[PBEsol on rescaled r2SCAN geometries] one additional Cl atom incorporated in an amorphous TiSi matrix, in one cell, at the most stable site, with nearby atoms Ti 2.35, Ti 2.39, Ti 2.49, Ti 2.53, Ti 2.67 Å away, without zero-point energy (remark: not checked against measurements; a most stable site has a host atom moved to another place, and a lower one may have been missed; a learned potential made the glass): energy change per atom on dissolving from Cl2 gas into the most stable site = -0.58 eV